First-principles data

Compound; Space group; System; Theory; Remark; Result
Tl2SeCl4Br2; I4/mmm; +3% biaxial strain in the (001) plane; SCAN; -; directionally averaged hole effective mass (harmonic mean) 1.762 mₑ
Cs2 S1 Sn2 Te2; C2/m, no. 12; -; r2SCAN; -; directionally averaged hole effective mass (harmonic mean) 0.179 mₑ
P2 Pt1 U1; P4/nmm, no. 129; -; LDA; -; theoretical bandgap 0.00 eV
Lu1 Se4 Ta1; P2/c, no. 13; at 2 GPa; HSE12s; -; theoretical bandgap 1.07 eV
Br2 Cu1 Fe1 I2; P1, no. 1; -; r2SCAN; -; "unit-cell parameter a 6.003 angstrom; b-axis lattice constant 6.027 angstrom; lattice constant c 6.886 angstrom; density 4.381 g/cc; average nearest-neighbor distance ⟨dNN⟩ 2.445 angstrom"
Se4 V2 Zn1; C2/m, no. 12; +0.5% biaxial strain in the (001) plane; PET-OMAD-S (machine-learned potential); -; "elastic strain energy 0.379 meV atom⁻¹; average in-plane normal stress (+ tensile, − compressive) 0.696 GPa"
Pb7 S6 Se2 Sn1; C2/m, no. 12; -1% biaxial strain in the (100) plane; r2SCAN; -; average volume per atom 26.8 Å^3/atom
VS; Cmcm; -; HSE06; -; theoretical bandgap 0.00 eV
V4Mo3Ru2; P-3m1; at 8 GPa; optB88-vdW; -; average DOS within approximately ±0.2 eV of the Fermi level 0.709 states/eV per atom
Ag2 Ga2 Sc1 Sr1; P3̄m1, no. 164; +0.75% uniaxial strain along [0001]; PBEsol; -; theoretical bandgap 0.00 eV
Bi1 F1 Ni1 Pb1; P4/nmm, no. 129; +0.75% uniaxial strain along [001]; WC; doubtful: the k-mesh, or the interpolation on it, may be too coarse; average DOS within approximately ±0.2 eV of the Fermi level 0.620 states/eV per atom
Ir4 W1; I4/m, no. 87; -; r2SCAN; -; average DOS within approximately ±0.2 eV of the Fermi level 0.806 states/eV per atom
Mg1 Pb2 S1 Se2; I4mm, no. 107; -; PET-OMAD-S (machine-learned potential); -; "Hill-averaged shear modulus GH 18.07 GPa; Hill Young's modulus EH 48.36 GPa; elastic stiffness coefficient c11 82.59 GPa; elastic stiffness coefficient c12 50.06 GPa; elastic stiffness coefficient c13 17.48 GPa; elastic stiffness coefficient c33 112.6 GPa"
Cr1 Ir7; Fm3̄m, no. 225; -1.5% biaxial strain in the (111) plane; r2SCAN; doubtful; average volume per atom 13.7 Å^3/atom
MgGa2SnN4; Fmm2; -; HSE06; -; average volume per atom 12.5 Å^3/atom
As1 I1 Sr2; R3̄m, no. 166; -; r2SCAN; -; theoretical bandgap 1.84 eV